DFT results

At the PBEsol+U+V level, Cu6In2Lu3O12Sc [C2/m] (element: Cu) shows a d-orbital contribution to the valence band maximum from PBEsol+U+V of 73 %.